First-principles data

At the HSE06 on r2SCAN geometries level, an O atom (bonded to 4 In; 3.63 Å from the defect) at interstitial H (charge +1; as a hydroxyl; nearest metals In at 2.7 Å, Zn at 2.7 Å, Zn at 2.8 Å, In at 2.8 Å and In at 2.9 Å) in amorphous 4:1:1 indium-gallium-zinc oxide (remark: such values missed their lab check; a learned potential made the glass) shows a ¹⁷O quadrupolar coupling constant C_Q of 1.63 MHz.
At the r2SCAN meta-GGA level, an O atom (bonded to 1 In and 2 Ga; 3.54 Å from the defect) at an O vacancy holding one H (charge -1; as H on metal; the missing O was bonded to 1 In and 2 Ga; nearest metals Ga at 1.4 Å, Ga at 1.6 Å, In at 2.4 Å, Ga at 2.9 Å and Ga at 3.4 Å) in amorphous In-Ga oxide (In:Ga = 1:5) (remark: such values missed their lab check; a learned potential made the glass; metals trap two of the electrons, and in HSE06 such forms are almost never as stable as charge +1; the sign means little, as η is near 1) shows a ¹⁷O quadrupolar coupling constant C_Q of 5.11 MHz and an EFG asymmetry parameter η of 0.90.
According to LAK on r2SCAN geometries, an O atom (bonded to 1 In, 1 Ga and 1 Zn at 1.83 to 2.10 Å) in amorphous 2:1:1 indium-gallium-zinc oxide (defect-free, quenched sample 8) (remark: such values missed their lab check; a learned potential made the glass) has a ¹⁷O quadrupolar coupling constant C_Q of 5.12 MHz.
At the r2SCAN with semicore states level, an O atom (bonded to 2 In and 2 Ga at 1.89 to 2.28 Å) in a-In-Ga-O (cation ratio In:Ga = 2:1) (defect-free, quenched sample 3) (remark: such values missed their lab check; a learned potential made the glass; the sign means little, as η is near 1) shows a ¹⁷O quadrupolar coupling constant C_Q of -2.61 MHz.
According to HSE06 on r2SCAN geometries, an O atom (bonded to 3 In and 1 Ga; 2.96 Å from the defect) at an O vacancy (charge 0; the missing O was bonded to 2 In and 2 Ga; nearest metals Ga at 1.6 Å, In at 1.8 Å, In at 2.5 Å, Ga at 2.8 Å and Zn at 2.9 Å) in amorphous 2:3:1 indium-gallium-zinc oxide (remark: such values missed their lab check; a learned potential made the glass; the sign means little, as η is near 1) has a ¹⁷O quadrupolar coupling constant C_Q of 3.02 MHz.
At the r2SCAN meta-GGA level, an O atom (bonded to 2 In and 1 Ga; 3.32 Å from the defect) at an O vacancy (charge 0; the missing O was bonded to 2 In, 1 Ga and 1 Zn; nearest metals In at 1.7 Å, Ga at 1.8 Å, In at 2.7 Å, Zn at 2.7 Å and Ga at 3.6 Å) in amorphous 3:1:2 indium-gallium-zinc oxide (remark: such values missed their lab check; a learned potential made the glass) shows a ¹⁷O quadrupolar coupling constant C_Q of 4.35 MHz and an EFG asymmetry parameter η of 0.23.
According to r2SCAN with semicore states, an O atom (bonded to 2 In and 1 Ga at 1.90 to 2.12 Å) in amorphous In-Ga oxide (In:Ga = 1:1) (defect-free, quenched sample 6) (remark: such values missed their lab check; a learned potential made the glass) has a ¹⁷O quadrupolar coupling constant C_Q of 4.81 MHz.
At the LAK on r2SCAN geometries level, an O atom (bonded to 2 Ga and 1 Zn at 1.86 to 1.94 Å) in amorphous Ga-Zn oxide (Ga:Zn = 2:1) (defect-free, quenched sample 5) (remark: such values missed their lab check; a learned potential made the glass) shows a ¹⁷O quadrupolar coupling constant C_Q of 5.67 MHz.
At the HSE06 on r2SCAN geometries level, an O atom (bonded to 4 Zn; 3.15 Å from the defect) at an O vacancy (charge +2; the missing O was bonded to 5 Zn; nearest metals Zn at 2.0 Å, Zn at 2.1 Å, Zn at 2.1 Å, Zn at 2.5 Å and Zn at 2.5 Å) in a-In-Zn-O (cation ratio In:Zn = 1:2) (remark: such values missed their lab check; a learned potential made the glass; includes a lasting rearrangement of the glass) shows a ¹⁷O quadrupolar coupling constant C_Q of 2.72 MHz.
According to LAK on r2SCAN geometries, an O atom (bonded to 2 In and 1 Ga at 1.82 to 2.17 Å) (the lower in coupling of 2 such) in a-In-Ga-O (cation ratio In:Ga = 3:1) (defect-free, quenched sample 6) (remark: such values missed their lab check; a learned potential made the glass) has a ¹⁷O quadrupolar coupling constant C_Q of 4.13 MHz.
At the r2SCAN meta-GGA level, an O atom (bonded to 4 Zn; 3.10 Å from the defect) at an O vacancy (charge +2; the missing O was bonded to 4 Zn; nearest metals Zn at 2.3 Å, Zn at 2.4 Å, Zn at 2.6 Å, Zn at 3.3 Å and Zn at 3.4 Å) in a-Ga-Zn-O (cation ratio Ga:Zn = 1:5) (remark: such values missed their lab check; a learned potential made the glass) shows a ¹⁷O quadrupolar coupling constant C_Q of -1.29 MHz and an EFG asymmetry parameter η of 0.86.
At the LAK on r2SCAN geometries level, an O atom (bonded to 3 In and 1 Ga; 3.01 Å from the defect) at an O vacancy (charge +2; the missing O was bonded to 3 In and 1 Zn; nearest metals In at 2.2 Å, In at 2.4 Å, Zn at 2.7 Å, In at 2.7 Å and Zn at 2.9 Å) in amorphous 3:1:1 indium-gallium-zinc oxide (remark: such values missed their lab check; a learned potential made the glass) shows a ¹⁷O quadrupolar coupling constant C_Q of 1.24 MHz.